First-principles data

optB88-vdW//rev-vdW-DF2 run on reaction Ru(PhEt)(chd)(g) + 16 O3(g) → Ru(s) + C6H6(g) + 8 CO2(g) + 6 H2(g) + 16 O2(g), PhEt: ethylbenzene, chd: 1,3-cyclohexadiene (remark: this method missed its lab check, putting depositions too far uphill) finished: electronic reaction energy = -53.53 eV, reaction free energy with each gas at 1 bar (200 °C) = -63.50 eV, reaction free energy with each gas at 1 bar (300 °C) = -65.41 eV, reaction free energy with each gas at 1 bar (400 °C) = -67.29 eV